2H-WSe2 (space group P63/mmc), Bi on W's site; DD-RSH-CAM (remark: spin-orbit coupling matters here, and is left out; a lower state may be missing; this method missed its lab check); (0/-1) defect level above the top of the valence band: 0.56 eV; (0/-1) defect level below the bottom of the conduction band: 0.95 eV
3C-SiC, point defect Co(Si); DD-RSH-CAM (remark: less sure for a partly filled d or f shell; a charge may not be stable; this method missed its lab check); (+1/0) defect level above the top of the valence band: 0.85 eV; (+1/0) defect level below the bottom of the conduction band: 1.59 eV; (0/-1) defect level above the top of the valence band: 1.07 eV; (0/-1) defect level below the bottom of the conduction band: 1.37 eV
monoclinic ZrO2 (space group P21/c), Hg on Zr's site, net spin 1 μB at charge +1 and 0 μB at charge 0, in a metastable form at charge +1; HISS (remark: this method missed its lab check); (+1/0) defect level above the top of the valence band: 1.34 eV; (+1/0) defect level below the bottom of the conduction band: 4.80 eV
ordered Hf0.5Zr0.5O2 (space group Pc), point defect V(O), O site, 2 Hf + 1 Zr neighbours at a mean 2.11 Å, net moment 0 μB at charge +2 and 1 μB at charge +1; HISS (remark: this method missed its lab check); (+2/+1) defect level above the top of the valence band: 4.39 eV; (+2/+1) defect level below the bottom of the conduction band: 2.11 eV
ordered In0.75Al0.25As (space group P-43m), point defect Sn(Al), alloy with an ordered atomic arrangement; HSE06 + a hydrogenic model with r2SCAN's band mass (remark: spin-orbit coupling matters here, and is left out; this method missed its lab check); (+1/0) defect level above the top of the valence band: 1.04 eV; (+1/0) defect level below the bottom of the conduction band: 0.00 eV
zinc-blende CdS (space group F-43m), As on S's site; HSE (remark: a charge may not be stable; an unsure finite-size correction; not checked against measurements); (+5/+3) defect level above the top of the valence band: 0.03 eV; (+5/+3) defect level below the bottom of the conduction band: 2.08 eV
beta-Si3N4 (space group P63/m), As on Si's site, net spin 0 μB at charge -1 and 1 μB at charge -2; HISS (remark: it has rearranged away from the named sites; one charge is never the lowest (negative U); this method missed its lab check); (-1/-2) defect level above the top of the valence band: 5.60 eV; (-1/-2) defect level below the bottom of the conduction band: 1.02 eV
Si, Sn(Si)-Si(i) associate, total spin moment of 1 μB in the +1 charge state and 0 μB in the 0 charge state, with a metastable structure in the +1 charge state; DD-r2SCAN (remark: one charge is never the lowest (negative U); it has rearranged away from the named sites; the pair isn't bound at some charges); (+1/0) defect level above the top of the valence band: 0.76 eV; (+1/0) defect level below the bottom of the conduction band: 0.38 eV